Computed values

single ruthenium adatom on a pseudomorphic gold monolayer on ruthenium (0001)
functional: r2SCAN+rVV10
remark: not checked against measurements; the added element's arrangement is assumed
hopping diffusion barrier in the easiest direction: 0.043 eV

amorphous Al2O3 with 7.2 OH per nm², reaction SiHCl3 → SiHCl2* + Cl*, 1.11 nm² cell
functional: HSE06-D3(BJ)//r2SCAN+rVV10
remark: not checked against measurements; a product has no bond to the surface, and might desorb; one patch of a glass that a learned potential made; other bonds change too; the slab has a lower form
reaction energy (from the separated reactants to the adsorbed products): -1.31 eV

amorphous HfO2 surface with an OH density of 6.7 nm⁻², reaction O-H* + HfCp(NMe2)3 → O-Hf(C5H5)(NMe2)2* + HNMe2 (HfCp(NMe2)3 = (cyclopentadienyl)tris(dimethylamido)hafnium) at a full inhibitor layer of butylphosphonic acid (bound by BuPO3H2 + OH* → PC4H10O3* + H2O; 3.3 per nm²), less one molecule per cell,, 1.19 nm² cell, gas at 10 Pa
functional: transition-state theory on rev-vdW-DF2//r2SCAN+rVV10
remark: not checked against measurements; from a constrained structure, not a true saddle; one patch of a glass that a learned potential made; with estimated vibrations
log10 of the net rate per site in s⁻¹, ignoring competing reactions (150 °C): 1.1
log10 of the net rate per site in s⁻¹, ignoring competing reactions (250 °C): -0.4
log10 of the net rate per site in s⁻¹, ignoring competing reactions (350 °C): -1.5

clean GaN(11-20), reaction In(CH3)3(g) → In(CH3)2* + CH3* (dissociative adsorption; In(CH3)2 goes to the N atom and CH3 to the Ga atom) at two bonded surface atoms (bare Ga and bare N), 1.14 nm² cell
functional: ωB97M-V//r2SCAN+rVV10
remark: not checked against measurements
adsorption energy before reaction (negative if bound): -1.98 eV
reaction energy (from the separated reactants to the product): -2.21 eV